First-principles data

Within the study of a defect (r2SCAN, along one configuration coordinate), substitutional Ga on the Ge site (Ga(Ge)) in Ag2GeS3 [Cmc2_1] is found to have an acceptor emission bandwidth at RT of 0.15 eV.

Within the study of a defect (r2SCAN, along one configuration coordinate), substitutional Au on the Hg site (Au(Hg)) in Cu2HgIn2S5 [Cm] is found to have an acceptor emission bandwidth at RT of 0.16 eV.